Within r2SCAN, Cu3La2RuSn4 [P-4m2] is found to have a plasma energy of 2.96 eV, a √⟨v_F²⟩ of 4.44 ×10⁵ m/s, a product of electrical resistivity ρ and carrier mean free path λ of 27.9 ×10⁻¹⁶ Ω m², a lowest Drude plasma frequency of 2.31 eV, a plasma frequency along the direction where it is highest of 3.24 eV and an electrical resistivity times electron mean free path (ρ·λ) for transport along the best axis of 24.9 ×10⁻¹⁶ Ω m².
Co2TiZn [Fm-3m] was studied in r2SCAN, where its plasma energy equals 3.58 eV, its √⟨v_F²⟩ equals 3.58 ×10⁵ m/s and its product of electrical resistivity ρ and carrier mean free path λ equals 15.8 ×10⁻¹⁶ Ω m².
Au6MgZn12 [R-3] was studied in r2SCAN, where its plasma energy equals 5.57 eV, its √⟨v_F²⟩ equals 8.87 ×10⁵ m/s, its product of electrical resistivity ρ and carrier mean free path λ equals 14.9 ×10⁻¹⁶ Ω m², its lowest Drude plasma frequency equals 5.27 eV, its plasma frequency along the direction where it is highest equals 6.13 eV and its electrical resistivity times electron mean free path (ρ·λ) for transport along the best axis equals 12.7 ×10⁻¹⁶ Ω m².
Within r2SCAN, AlPt5Zn4 [P4/mmm] is found to have a plasma energy of 7.17 eV, a √⟨v_F²⟩ of 11.8 ×10⁵ m/s, a product of electrical resistivity ρ and carrier mean free path λ of 11.9 ×10⁻¹⁶ Ω m², a lowest Drude plasma frequency of 6.45 eV, a plasma frequency along the direction where it is highest of 8.45 eV and an electrical resistivity times electron mean free path (ρ·λ) for transport along the best axis of 8.87 ×10⁻¹⁶ Ω m².
Within r2SCAN, Ce2GaPt [Amm2] is found to have a plasma energy of 2.09 eV, a √⟨v_F²⟩ of 1.89 ×10⁵ m/s, a product of electrical resistivity ρ and carrier mean free path λ of 23.7 ×10⁻¹⁶ Ω m², a lowest Drude plasma frequency of 1.77 eV, a plasma frequency along the direction where it is highest of 2.29 eV and an electrical resistivity times electron mean free path (ρ·λ) for transport along the best axis of 20.3 ×10⁻¹⁶ Ω m².
As2Pd8Sb [C2/m] was studied in r2SCAN, where its plasma energy equals 3.93 eV, its √⟨v_F²⟩ equals 5.44 ×10⁵ m/s, its product of electrical resistivity ρ and carrier mean free path λ equals 18.5 ×10⁻¹⁶ Ω m², its lowest Drude plasma frequency equals 3.42 eV, its plasma frequency along the direction where it is highest equals 4.39 eV and its electrical resistivity times electron mean free path (ρ·λ) for transport along the best axis equals 16.1 ×10⁻¹⁶ Ω m².
Within r²SCAN+rVV10, S4TaW [Cmm2] is found to have a plasma energy of 2.14 eV, a √⟨v_F²⟩ of 3.19 ×10⁵ m/s, a product of electrical resistivity ρ and carrier mean free path λ of 34.7 ×10⁻¹⁶ Ω m², a lowest Drude plasma frequency of 0.67 eV, a plasma frequency along the direction where it is highest of 2.89 eV and an electrical resistivity times electron mean free path (ρ·λ) for transport along the best axis of 18.7 ×10⁻¹⁶ Ω m².
PdSnY [Pnma] was studied in r2SCAN, where its plasma energy equals 3.80 eV, its √⟨v_F²⟩ equals 5.32 ×10⁵ m/s, its product of electrical resistivity ρ and carrier mean free path λ equals 19.1 ×10⁻¹⁶ Ω m², its lowest Drude plasma frequency equals 3.48 eV, its plasma frequency along the direction where it is highest equals 4.33 eV and its electrical resistivity times electron mean free path (ρ·λ) for transport along the best axis equals 14.4 ×10⁻¹⁶ Ω m².
Within r2SCAN, OSc3Zn3 [Fd-3m] is found to have a plasma energy of 1.69 eV, a √⟨v_F²⟩ of 1.69 ×10⁵ m/s and a product of electrical resistivity ρ and carrier mean free path λ of 32.4 ×10⁻¹⁶ Ω m².
Al3CrSi2Y3 [P-62m] was studied in r2SCAN, where its plasma energy equals 2.21 eV, its √⟨v_F²⟩ equals 3.68 ×10⁵ m/s, its product of electrical resistivity ρ and carrier mean free path λ equals 39.7 ×10⁻¹⁶ Ω m², its lowest Drude plasma frequency equals 1.25 eV, its plasma frequency along the direction where it is highest equals 3.38 eV and its electrical resistivity times electron mean free path (ρ·λ) for transport along the best axis equals 17.9 ×10⁻¹⁶ Ω m².
Within r2SCAN, AuGeLa4O [Cmcm] is found to have a plasma energy of 1.84 eV, a √⟨v_F²⟩ of 2.60 ×10⁵ m/s, a product of electrical resistivity ρ and carrier mean free path λ of 39.3 ×10⁻¹⁶ Ω m², a lowest Drude plasma frequency of 1.77 eV, a plasma frequency along the direction where it is highest of 1.90 eV and an electrical resistivity times electron mean free path (ρ·λ) for transport along the best axis of 36.3 ×10⁻¹⁶ Ω m².
Within r2SCAN, CuTa5 [Cmmm] is found to have a plasma energy of 5.10 eV, a √⟨v_F²⟩ of 4.08 ×10⁵ m/s, a product of electrical resistivity ρ and carrier mean free path λ of 8.25 ×10⁻¹⁶ Ω m², a lowest Drude plasma frequency of 4.47 eV, a plasma frequency along the direction where it is highest of 5.83 eV and an electrical resistivity times electron mean free path (ρ·λ) for transport along the best axis of 6.23 ×10⁻¹⁶ Ω m².
Within r2SCAN, InNi2U2 [P4/mbm] is found to have a plasma energy of 1.70 eV, a √⟨v_F²⟩ of 1.67 ×10⁵ m/s, a product of electrical resistivity ρ and carrier mean free path λ of 31.8 ×10⁻¹⁶ Ω m², a lowest Drude plasma frequency of 1.52 eV, a plasma frequency along the direction where it is highest of 2.01 eV and an electrical resistivity times electron mean free path (ρ·λ) for transport along the best axis of 23.8 ×10⁻¹⁶ Ω m².
Within r2SCAN, Ni4SiZn [C2/m] is found to have a plasma energy of 5.27 eV, a √⟨v_F²⟩ of 4.69 ×10⁵ m/s, a product of electrical resistivity ρ and carrier mean free path λ of 8.73 ×10⁻¹⁶ Ω m², a lowest Drude plasma frequency of 5.02 eV, a plasma frequency along the direction where it is highest of 5.44 eV and an electrical resistivity times electron mean free path (ρ·λ) for transport along the best axis of 8.23 ×10⁻¹⁶ Ω m².
Within r2SCAN, Au5InSb [P4/mmm] is found to have a plasma energy of 6.57 eV, a √⟨v_F²⟩ of 10.3 ×10⁵ m/s, a product of electrical resistivity ρ and carrier mean free path λ of 12.3 ×10⁻¹⁶ Ω m², a lowest Drude plasma frequency of 6.44 eV, a plasma frequency along the direction where it is highest of 6.63 eV and an electrical resistivity times electron mean free path (ρ·λ) for transport along the best axis of 11.9 ×10⁻¹⁶ Ω m².
Within r2SCAN, Ca2Ir2Mn [C2/c] is found to have a plasma energy of 2.29 eV, a √⟨v_F²⟩ of 2.36 ×10⁵ m/s, a product of electrical resistivity ρ and carrier mean free path λ of 27.3 ×10⁻¹⁶ Ω m², a lowest Drude plasma frequency of 0.85 eV, a plasma frequency along the direction where it is highest of 2.94 eV and an electrical resistivity times electron mean free path (ρ·λ) for transport along the best axis of 18.4 ×10⁻¹⁶ Ω m².